First-principles data

r2SCAN+rVV10 gives SnRu2Se4 in P21 an E_form of -0.42 eV/atom.
HSE06 hybrid DFT gives AlGe3N5 in #12 an E_form of -0.36 eV/atom.
r2SCAN meta-GGA gives FrK2As in #225 an E_form of -0.40 eV/atom.
r2SCAN+rVV10 gives Ni4Bi2S in #63 an E_form of -0.07 eV/atom.
r2SCAN meta-GGA predicts that PaBN in Cmcm has an E_form of -1.34 eV/atom.
r2SCAN+rVV10 gives HfNi4As4 in I4/mmm an E_form of -0.21 eV/atom.
r2SCAN meta-GGA gives Ni2Ge3 in P63/mmc (no spin) an E_form of -0.17 eV/atom.
r2SCAN meta-GGA gives YZrO2N in C2/m an E_form of -3.05 eV/atom.
r2SCAN meta-GGA gives Mn2CN in P-4m2 an E_form of -0.02 eV/atom.
GGA-PBEsol gives Sc3TiW6Si8 in #4 an E_form of -0.62 eV/atom.
r2SCAN meta-GGA gives Sc6Ir16Si7 in #225 an E_form of -0.88 eV/atom.
r2SCAN meta-GGA gives ZrMo2N4 in #162 an E_form of -1.02 eV/atom.
r2SCAN meta-GGA predicts that CrMoO3 in #161 has an E_form of -2.05 eV/atom.
r2SCAN meta-GGA predicts that CaMo3P in #166 has an E_form of -0.43 eV/atom.
r2SCAN meta-GGA gives MnTa3V8N6 in Cm an E_form of -0.97 eV/atom.
r2SCAN+rVV10 predicts that Nb3MnP4 in #187 has an E_form of -0.98 eV/atom.